DFT results

We ran DFT (PBEsol) on Lu4Sc4OsIr7 (P-43m) and found that its volume is 17 Å³/atom. We ran HSE06 hybrid DFT on Cs3CdGaO4 (P212121) and found that its energy of formation is -1.4 eV/atom. We ran HSE06 hybrid DFT on ordered Cd0.75Zn0.25S (I-42m) and found that its theoretical least direct gap is 2.32 eV. When antifluorite diberyllium carbide (temperature: 300) is calculated with r2SCAN+rVV10, the lattice thermal conductivity along c at 300 K by the Boltzmann equation in r2SCAN is 112.60 W/(m K). As measured, it has a thermal conductivity of 20.9 W/(m K) (cubic).